We ran r2SCAN meta-GGA on Y5Rh2O12 in C2/m, No. 12 and found that its incompressibility is 164 GPa.
When ordered Hf0.5Zr2.5AuN in I4/mmm, No. 139 is calculated with HSE06 hybrid DFT, the incompressibility is 175 GPa.
We ran DFT (PBEsol) on Ru2In3Pb in Fmmm, No. 69 and found that its incompressibility is 108 GPa.
When YCoNi3Sn6 in Cm, No. 8 is calculated with MACE-MPA-0 (machine-learned potential), the incompressibility is 87 GPa.